Simulation summary

Rb6TeSF2 (Fm-3m) by HSE06 (remark: doubtful: the cell and its end members may not have kept one structure) => enthalpy of mixing ΔH_mix from the Pm-3m end members Rb3TeF and Rb3SF 7.358 meV/atom